Calculated properties

Compound & Space group & Case & expt. & Functional & Remark & Electron band mass [m0] \\
\hline
K$_6$ZnSe$_4$ & P6$_3$mc & -1.5% equibiaxial strain in (0001) & - & r2SCAN & - & 0.32 \\
HgCdC$_2$O$_6$ & R$\bar{3}$ & +4.5% equibiaxial strain in (0001) & - & PBE & - & 0.52 \\
ordered WS$_{1.5}$Te$_{0.5}$ & Imm2 & - & - & PBE+D3(BJ) & - & 0.44 \\
BaCaTi$_2$O$_6$ & P4mm & - & - & PW91 & doubtful & 0.62 \\
GaInAl2N4 & P4/mmm & at 4 GPa & - & revPBE & - & 0.28 \\
InGe2SbS5 & - & sheet & - & LDA (VWN) & - & 0.22 \\
LaGdV$_2$O$_8$ & I$\bar{4}$m2 & - & - & PBE & - & 1.17 \\
WMoSe$_2$Te$_2$ & P3m1 & at p = 1 GPa & - & optB88-vdW & - & 0.46 \\
InGaAl4P6 & C222 & +1.5% uniaxial strain along [010] & - & GLLB-SC & doubtful & 0.38 \\
alpha-quartz SiO$_2$ & - & -1.5% equibiaxial strain in (0001) & SiO2 (amorphous): electron mass = 0.5 m_e (film, tunnelling effective mass, thermally grown thin oxide, Fowler-Nordheim tunnelling) & vdW-DF-cx & - & 0.49 \\
Na$_2$CO$_3$ & C2/m & +0.75% equibiaxial strain in (001) & - & PBEsol & - & 0.61 \\
Hf$_2$ZrO$_6$ & P$\bar{3}$m1 & - & - & PBE & - & 1.00 \\
Mg2GeSiN4 & Pc & +1.2% uniaxial strain along [100] & - & PBEsol & - & 0.30 \\
h-BN & - & - & - & r2SCAN+rVV10 & - & 0.54 \\
Zr$_2$HfSiO$_8$ & I$\bar{4}$m2 & - & - & PBE & - & 1.23 \\
WGeO4 & Pnna & +1% biaxial strain in the (010) plane, other dimensions held & - & PBE & - & 1.78 \\
Ta$_3$VO$_{10}$ & Pm & -1.5% equibiaxial strain in (001) & - & r2SCAN & - & 2.40 \\
MgSb$_2$TiS$_6$ & R3 & - & - & vdW-DF-cx & - & 1.22 \\
Ge3Si3N8 & C2 & - & - & GLLB-SC & - & 0.35 \\
half-Heusler TaFeSb & - & - & - & GLLB-SC & - & 0.38 \\
ordered W$_{0.75}$Mo$_{0.25}$S$_2$ & Imm2 & -2% strain applied along the [100] axis & - & PBE+D3(BJ) & doubtful & 0.52 \\
BiSbO$_3$ & R$\bar{3}$ & - & - & PBEsol & - & 0.75 \\
ordered Hf$_{0.75}$Zr$_{0.25}$O$_2$ & Amm2 & uniaxial [100] strain of +1.6%, laterally clamped & - & PBE & - & 0.86 \\
arsenopyrite FeAsS & - & -1% equibiaxial strain in (100) & - & PBEsol & - & 2.49 \\